DFT results

Calculations on tetragonal ordered Hf₀.₅Zr₀.₅O₂ (space group P4̄m2) (under biaxial strain of +1.5% in the (001) plane) with SevenNet-0 (machine-learned potential) yield a lowest Γ-point phonon frequency excluding acoustic modes (imaginary reported as negative) of -38.96 cm-1. With r2SCAN meta-GGA, we obtain for trigonal ordered CdSe₀.₅Te₀.₅ (space group P3m1) (under biaxial strain of -1.5% in the (0001) plane) a lowest Γ-point phonon frequency excluding acoustic modes (imaginary reported as negative) of 29.05 cm-1. Calculations on tetragonal ordered Sn₀.₅Ge₀.₅As (space group I4̄2d) with PET-MAD-S 1.6 (machine-learned potential) (remark: doubtful: it relaxed to a cell whose proportions differ from the given one's by over 8%) yield a lowest Γ-point phonon frequency excluding acoustic modes (imaginary reported as negative) of 26.03 cm-1. With WC, we obtain for hexagonal MgTe (magnesium telluride) (space group P6₃mc) a lowest Γ-point phonon frequency excluding acoustic modes (imaginary reported as negative) of 19.19 cm-1. With PET-OMAD-S (machine-learned potential), we obtain for trigonal HfTiNbN₃ (space group P3m1) a lowest Γ-point phonon frequency excluding acoustic modes (imaginary reported as negative) of 121.7 cm-1. With PET-MAD-S 1.6 (machine-learned potential), we obtain for trigonal Hg₃SSeTe (space group P3m1) a lowest Γ-point phonon frequency excluding acoustic modes (imaginary reported as negative) of 17.52 cm-1. Calculations on α-NiS (space group P63/mmc) with PET-OMat-S (machine-learned potential) yield a lowest Γ-point phonon frequency excluding acoustic modes (imaginary reported as negative) of 100.0 cm-1. With PET-OMat-S (machine-learned potential), we obtain for a 2D sheet of TaWS₄ (strained +3.6% along both in-plane axes) a lowest Γ-point phonon frequency excluding acoustic modes (imaginary reported as negative) of 107.9 cm-1. With PET-OMat-S (machine-learned potential), we obtain for tetragonal MnFe₂CoNi₈ (space group P4mm) a lowest Γ-point phonon frequency excluding acoustic modes (imaginary reported as negative) of 111.8 cm-1. With SevenNet-l3i5 (machine-learned potential), we obtain for tetragonal Sr₂LuNbO₆ (space group P4/mmm) a lowest Γ-point phonon frequency excluding acoustic modes (imaginary reported as negative) of -250.6 cm-1. Calculations on a 2D sheet of GaBCO with DFT-LDA yield a lowest Γ-point phonon frequency excluding acoustic modes (imaginary reported as negative) of 123.1 cm-1. Calculations on LaIn3 (space group Pm-3m) with r2SCAN meta-GGA yield a lowest Γ-point phonon frequency excluding acoustic modes (imaginary reported as negative) of 68.77 cm-1. Calculations on monoclinic Co₂AgCu (space group P2/m) with EAM (force field) yield a lowest Γ-point phonon frequency excluding acoustic modes (imaginary reported as negative) of 71.24 cm-1. Calculations on hcp osmium (uniaxially strained by +2% along [112̄0], zero transverse strain) with DFT (PBEsol) yield a lowest Γ-point phonon frequency excluding acoustic modes (imaginary reported as negative) of 162.9 cm-1. With DFT-LDA, we obtain for tetragonal BiCuSeO (space group P4/nmm) (under 10 GPa) a lowest Γ-point phonon frequency excluding acoustic modes (imaginary reported as negative) of 69.07 cm-1. With MACE-MPA-0 (machine-learned potential), we obtain for MnPC (space group Pmm2) a lowest Γ-point phonon frequency excluding acoustic modes (imaginary reported as negative) of 36.42 cm-1.